ordered Hf0.5Zr0.5O2 [Pc, #7], La_Hf–Mg_Hf pair, polar orthorhombic phase, Hf and Zr in alternate (001) planes, charge -1; DFT-r2SCAN (remark: such values missed their lab check); initial-state O 1s binding-energy shift from the perfect crystal (one atom 1.6 Å from the defect's centre): 2.11 eV; initial-state O 1s binding-energy shift from the perfect crystal (one atom 2.2 Å from the defect's centre): -0.36 eV; initial-state O 1s binding-energy shift from the perfect crystal (one atom 2.5 Å from the defect's centre, the lower in value of 2 sorts there): -0.49 eV; initial-state O 1s binding-energy shift from the perfect crystal (one atom 2.5 Å from the defect's centre, the higher in value of 2 sorts there): -0.39 eV; initial-state O 1s binding-energy shift from the perfect crystal (one atom 2.6 Å from the defect's centre): -0.59 eV; initial-state O 1s binding-energy shift from the perfect crystal (one atom 2.7 Å from the defect's centre): -0.55 eV
Si0.5Ge0.5(100) with every Si–Ge dimer saturated by OH (on Si) and H (on Ge), adjacent dimers in a row oppositely oriented, Si atom (in Cl5Si2; bonded to 2 Cl and Si, and to O of the surface) of the adsorbed product of the step O-H* + Si2Cl6 → O-Si(SiCl3)Cl2* + HCl (SiCl3 = trichlorosilyl), coverage 0.82 per nm²; PBEsol ΔSCF on r2SCAN+rVV10 geometries (remark: not checked against measurements; one random arrangement of the alloy; the product may have lower forms); core-level Si 2p3/2 binding-energy shift (relative to Si bonded to 3 Cl and Si in gaseous Si2Cl6): -1.91 eV
interstitial O near the interface of amorphous Al2O3 on amorphous In3GaZn2O8, 2.8 Å into the amorphous In3GaZn2O8 from interface 1, bonded to 1 In + 1 O + 1 Zn at charge +2, bonded to 1 Al + 2 In + 1 Zn at charge -2; TASK (remark: one site in one model; shallow levels aren't counted; its depth differs with its charge); stable charge with the Fermi level at the VBM of amorphous In3GaZn2O8: 1 e; stable charge with the Fermi level at the CBM of amorphous In3GaZn2O8: -2 e
cubic AlMo3 [Pm-3n, #223], Be_Al center; DFT-r2SCAN (remark: not checked against measurements); solution energy (against bulk Be and bulk Al): 0.92 eV
the gas-phase protolysis NbCl4F + HF → NbCl3F2 + HCl; transition-state theory with Eckart tunneling on ωB97M-V//ωB97X-D3(BJ) (remark: this method missed its lab check on rates); log10 of the rate constant in cm³ molecule⁻¹ s⁻¹ (100 °C, high-pressure limit): -13.2; log10 of the rate constant in cm³ molecule⁻¹ s⁻¹ (200 °C, high-pressure limit): -13.1; log10 of the rate constant in cm³ molecule⁻¹ s⁻¹ (300 °C, high-pressure limit): -13.0; log10 of the rate constant in cm³ molecule⁻¹ s⁻¹ (400 °C, high-pressure limit): -12.9
amorphous indium zinc oxide with an atomic In:Zn ratio of 1:3, In atom (bonded to 6 O; 3.98 Å from the defect) at an O vacancy (charge 0; the missing O was bonded to 2 In and 2 Zn; nearest metals In at 1.5 Å, In at 2.0 Å, Zn at 2.5 Å, Zn at 2.9 Å and Zn at 3.0 Å); DFT-r2SCAN (remark: such values missed their lab check, which had only other elements; a learned potential made the glass; includes a lasting rearrangement of the glass); quadrupole coupling C_Q of ¹¹⁵In: -67 MHz; field-gradient asymmetry η: 0.85
excess Co atom in non-crystalline As2Se3, charge +1, mean over cells; DFT-r2SCAN (remark: this method missed its lab check; a learned potential made the glass; the guest binds to a flaw of the glass in some cells; a lower path may be missing); barrier to migrate 10 Å from its lowest site: 1.21 eV
a-InGaZnO (In:Ga:Zn = 1:3:6), Zn atom (bonded to 5 O; to 4 O without the defect; 3.01 Å from the defect) at interstitial H (charge -1; as a hydroxyl; nearest metals Zn at 2.4 Å, Ga at 2.4 Å, Zn at 2.5 Å, Zn at 2.6 Å and Ga at 2.6 Å); LAK on r2SCAN geometries (remark: such values missed their lab check; a learned potential made the glass; metals trap two of the electrons, and in HSE06 such forms are almost never as stable as charge +1; includes a lasting rearrangement of the glass); quadrupole coupling C_Q of ⁶⁷Zn: -8.1 MHz
the gas-phase dissociative ionization e⁻ + AsMe2(NEtMe) → AsMe(NEtMe) + CH3⁺ + 2 e⁻; CCSD(T)//ωB97X-D3(BJ) (remark: not checked against measurements); thermochemical threshold energy at 0 K: 12.42 eV
trigonal V2N [P-31m, #162], migration of the gallium interstitial; PBEsol on r2SCAN geometries (remark: not checked against measurements); migration barrier (within the (001) plane): 1.60 eV; migration barrier (in all three dimensions): 2.90 eV; solution energy at the highest saddle (against bulk Ga): 6.64 eV
a-InGaZnO (In:Ga:Zn = 2:3:1), In atom (bonded to 6 O at 2.10 to 2.30 Å), defect-free, quenched sample 8; HSE06 on r2SCAN geometries (remark: such values missed their lab check, which had only other elements; a learned potential made the glass); quadrupole coupling C_Q of ¹¹⁵In: -153 MHz
reaction MoCp2Cl2* + H* → MoCpCl2* + CpH* on Mo(110); harmonic transition-state theory on rev-vdW-DF2 (remark: this method missed its lab check on barriers; the barrier may be far too high, as the path may not begin at the reactant's lowest pose; only an estimate, as no saddle converged; further bonds break past the saddle); log10 of the forward rate constant in s⁻¹ (200 °C, per site at unit coverages): 1.7; log10 of the forward rate constant in s⁻¹ (300 °C, per site at unit coverages): 3.7; log10 of the forward rate constant in s⁻¹ (400 °C, per site at unit coverages): 5.1; log10 of the backward rate constant in s⁻¹ (300 °C, per site at unit coverages): -14.7
β-Si3N4(0001) with 6.0 NH2 and 6.0 NH per nm², band of the symmetric N-H stretch of NH2 bonded to Si (one mode per cell) at the reacting site after the step Ru(chd)(CO)3 → Ru(chd)(CO)2* + CO (chd = 1,3-cyclohexadiene), 1.5 nm² cell; DFT-PBEsol (remark: the product may have lower forms); mean length of the stretching bonds: 1.024 Å
reaction Ir(acac)3(g) + 11 HCOOH(g) → Ir(s) + 2 CO2(g) + 24 CO(g) + 43/2 H2(g), acac: acetylacetonate; ωB97M(2) with measured sublimation enthalpies (remark: the same calculation in ωB97M-V missed its lab check); reaction enthalpy at 298 K: 19.55 eV
amorphous gallium zinc oxide with an atomic Ga:Zn ratio of 5:1, O atom (neighbours Ga at 1.82 Å (which has 3 O), Ga at 1.82 Å (4 O), Zn at 2.17 Å (4 O); 2.9 Å from the defect) at an O vacancy with one H 2.3 Å away (charge 0; as H on metal; the missing O was bonded to 3 Ga; the metals nearest to the vacant site are Ga at 1.8 Å, Ga at 2.0 Å, Ga at 2.2 Å, Ga at 3.1 Å and Zn at 3.4 Å); LAK on r2SCAN geometries (remark: a learned potential made the glass; this form is never the stable one in HSE06); net s spin on the atom (in its PAW sphere): 0.004 electrons; net p spin on the atom (in its PAW sphere): 0.061 electrons
diffusion of the O self-interstitial along the Σ13 (510)[001] symmetric tilt grain boundary in rock-salt MgO, charge 0; DD-PBE0 (remark: the same calculation in r2SCAN missed its lab check); migration barrier (along [1-50]): 3.33 eV